Simulation summary

crystal & case & functional & mean Bader charge of Al [e] & mean Bader charge of Lu [e] & mean Bader charge of Ga [e] & mean Bader charge of N [e] \\
\hline
wurtzite AlN alloyed with Ga and Lu at 12.5% and 12.5% of the cation sites, respectively & fully relaxed, single Al$_{36}$Ga$_{6}$Lu$_{6}$N$_{48}$ SQS & r2SCAN+rVV10 & 2.49 & 1.92 & 1.64 & -2.32 \\